Computed values

optB88-vdW//r2SCAN+rVV10 predicts that tris(cyclopentadienyl)lanthanum adsorbed on a full inhibitor layer of aniline (bound by aniline + OH* → C6H6N* + H2O; 4.2 per nm²) on amorphous HfO2 with 6.7 OH per nm² (1.19 nm² cell) (remark: not checked against measurements; one patch of a glass that a learned potential made) has an adsorption energy for molecular (undissociated) adsorption, negative if favourable of -1.13 eV.